Ag2GaBS4 (space group I-4), (100) surface, 5.5 Å film | r2SCAN meta-GGA | E$_{vac}$ − E$_{CBM}$ 3.74 eV
orthorhombic ordered W$_{0.5}$Mo$_{0.5}$S$_{1.5}$Se$_{0.5}$ (space group Pmn2$_1$, No. 31), 2D sheet, 2-layer slab | DFT-LDA (remark: doubtful) | E$_{vac}$ − E$_{CBM}$ 4.67 eV
trigonal Mg$_2$VI$_6$ (space group P$\bar{3}$1m, No. 162), 2D sheet, layer count 1 | HSE12 | E$_{vac}$ − E$_{CBM}$ 2.34 eV
orthorhombic PbCd$_4$Te$_5$ (100) (space group Imm2, No. 44), slab thickness = 4.6 Å | DFT-LDA | E$_{vac}$ − E$_{CBM}$ 3.77 eV
TaMoReS$_6$, 2D sheet | r2SCAN meta-GGA | E$_{vac}$ − E$_{CBM}$ 4.59 eV
As$_2$Te$_3$ (diarsenic tritelluride), 2D sheet | r2SCAN meta-GGA | E$_{vac}$ − E$_{CBM}$ 4.31 eV
orthorhombic MoSSe (space group Pnnm, No. 58), 2D sheet, 2-layer slab | rVV10 | E$_{vac}$ − E$_{CBM}$ 4.26 eV
trigonal Cs$_2$Sb$_2$Al$_2$O$_7$ (10$\bar{1}$0) (space group P$\bar{3}$m1, No. 164), slab thickness = 9.9 Å | DFT (PBEsol) | E$_{vac}$ − E$_{CBM}$ 2.88 eV